First-principles data

Calculations on LaPdAu intermetallic in P6̄2m, No. 189 with r2SCAN yield a formation energy of -0.90 eV/atom.
With r²SCAN shifted to the HSE06 gap, we obtain for calcium niobium oxide (CaNb₂O₆) in Pbam, No. 55 an onset of direct absorption at 1 per μm of 4.81 eV, a calculated onset above band gap of 0.65 eV, an onset of direct absorption at 10 per μm of 5.00 eV, a direct absorption at 589 nm of 0.00 per μm and an efficiency of an ideal solar cell 0.5 μm thick by direct absorption of 0.0 %.